First-principles data

- λ-manganese dioxide(001), thickness t = 6.0 Å: HSE (remark: not the ground state) largest spin moment on one atom 2.779 μB
- V₂DyGdO₈ (space group I4̄m2): PBE0 largest spin moment on one atom 6.878 μB